According to HSE06, V_Bi^0 in BiHf6Pt (Pm-3) (32-atom cell) has a DOS near EF (about ±0.4 eV) of 0.661 states/eV per atom. According to HSE06, a (1 1 0)-oriented surface of CN4Ti5 (I4/mmm) (8.4 Å film) has a WF of 2.82 eV. At the r2SCAN level, a (11-20)-oriented surface of C2SSc4Se (P-6m2) (8.6 Å film) shows a mean NN distance of 2.301 Å, a distance between the top and bottom atomic planes of the slab of 8.075 Å and a shortest interatomic distance of 2.142 Å. At the r2SCAN level, Ru_Ta (6-fold site) in HLiO7SrTa2 (Ama2) (25% Ru) shows a cell parameter a of 5.512 Å, a lattice parameter b of 5.478 Å, a c-axis lattice parameter of 18.78 Å, an average nearest-neighbor distance at the 6-coordinate dopant site of 1.936 Å and an atomic volume change ΔΩ/Ω0 of -1.647 %. At the HISS level, a (0 1 0)-oriented surface of ClHNiO (R3m) (8.1 Å film) (remark: doubtful: it includes the strain energy of another functional's geometry) shows an E_surf of 0.37 J m⁻². According to PBEsol, Li_Ta^0 in Ba4LiO12Ta3 (Im-3m) (40-atom cell) has a net magnetic moment of the simulation cell (spin only) of 4 μB and a highest spin magnetic moment among all atomic sites of 0.762 μB. At the SevenNet-0 (machine-learned potential) level, Cd2Na2Rb2SeTe3 (Pm) shows a Debye temperature derived from elastic moduli of 104.0 K. According to PBEsol, a (10-10)-oriented surface of Br2ClCs3 (P-3m1) (13.0 Å film) has an E_surf of 0.26 J m⁻². According to r2SCAN+SOC, Ti_V in AlCV2 MAX phase (1 in 16) has a DOS near EF (about ±0.4 eV) of 0.513 states/eV per atom. According to PBEsol, a (1 1 0)-oriented surface of CoGaMn (I4mm) (10.4 Å film) has a total magnetic moment per atom of 1.40 μB per atom. According to rVV10, a two-dimensional structure of NbSSe3W (Pmn2_1) (1 layer) has a cleavage energy of 0.48 J m⁻². According to r2SCAN+D3(BJ), Hf_Zr^0 (site 2 of 4) in HfSe7Te3Zr4 (P3m1) (45-atom cell, from the pure elements) has a formation enthalpy of 0.16 eV. According to PBEsol, Al2GaIr6Zn3 (Cmmm) has a vL (polycrystal) of 5.110 km/s, a S-wave velocity of the polycrystalline material of 2.756 km/s and a Debye temperature derived from elastic moduli of 385.6 K. At the r2SCAN level, CsHg2TlTe2Se2 (C2) (remark: doubtful: two programs disagree under PBEsol) shows an orientationally averaged effective hole mass (harmonic average) of 1.778 m0. At the r2SCAN level, a (0 0 1)-oriented surface of BiGeY (Cmcm) (8.3 Å film) shows a DOS near EF (about ±0.2 eV) of 0.396 states/eV per atom. At the SevenNet-0 (machine-learned potential) level, the (110) surface of Ca5RhPd4 (P4/mmm) (5.0 Å film) shows an E_surf of 0.53 J m⁻². According to r2SCAN+SOC, CdGa2La2Zn2 (C2/m) (remark: doubtful: it includes the strain energy of another functional's geometry) has a formation energy from the elements of -0.52 eV/atom. At the OFR2 level, La_Sc (next to 8 Mg and 6 Sc) in CaMg5Sc4 (P4/mmm) (1 in 16) shows a DOS near EF (about ±0.4 eV) of 1.012 states/eV per atom. At the PBEsol level, As substituting for In in CuAu-ordered CuInS2 (P-4m2) (1 in 8) shows an energy of substitution of 1.99 eV. According to r2SCAN, Zn_Pd (next to 2 In and 10 Pd) in InPd5 (R32) (1 in 20) has a cell parameter a of 4.829 Å, a c-axis lattice parameter of 13.91 Å, an average nearest-neighbor distance at the 12-coordinate dopant site of 2.784 Å and an atomic volume change ΔΩ/Ω0 of -0.192 %. At the PBEsol+DMFT level, a (1 1 0)-oriented surface of Ga3MnNi2 (P4/mmm) (5.8 Å film) shows a theoretical energy band gap of 0.00 eV. According to LDA, Mg_Cu in Cu2Se2SnTe2Zn (Fmm2) (1 in 8) has a DOS near EF (about ±0.4 eV) of 0.213 states/eV per atom. At the PET-OMat-S (machine-learned potential) level, Zn_Ag^0 (site 4 of 4) in Ag9GaZn2 (P4/mmm) (24-atom cell, from the pure elements) shows a formation enthalpy of -0.01 eV. At the LDA level, GeSiTi2V2 (P4mm) shows a DOS near EF (about ±0.4 eV) of 0.606 states/eV per atom.